We ran r²SCAN+rVV10 on S-covered ZrN(100) at a coverage of 9.5 S atoms/nm², starting from the clean surface (lateral cell area of 0.84 nm²) (remark: a rebuilt layer, which a real surface needn't reach; from a provisional projection; the slab may be too thin) and found that its mean ICOHP of the intact back bonds to N before the modification (surface Zr bonded to 2 S of the added atoms) is -3.58 eV and its mean ICOHP of the intact back bonds to N after the modification (surface Zr bonded to 2 S of the added atoms) is -3.69 eV.
We ran r²SCAN+rVV10 on Si3N4(10-10) (β phase, clean surface + 0.8 adsorbed HBr per nm²) (lateral cell area of 1.32 nm²) (remark: a rebuilt layer, which a real surface needn't reach; from a provisional projection) and found that its mean ICOHP of the intact back bonds to N before the modification (surface Si bonded to 1 Br of the added atoms) is -9.75 eV and its mean ICOHP of the intact back bonds to N after the modification (surface Si bonded to 1 Br of the added atoms) is -8.06 eV.